Calculated properties

Task: estimate the ωB97M-V/SMD//B3LYP-D4 result for the attack of OH⁻ in water that breaks the Si-Si bond (SiH2-SiH2) of cyclic SiH2(SiH2)3 (an a-Si cluster model) (microsolvated by 3 additional H2O, c(etchant) = 1 mol/L, direct path without an adduct) (remark: this method missed its lab check; the change with temperature is unreliable).
Answer: Δ‡G at 80 °C (greatest increase from the reactants or any preceding local minimum) 62.9 kJ mol⁻¹ and log10 k (Eyring, per bond, k in s⁻¹, 80 °C, 1 M etchant) 3.6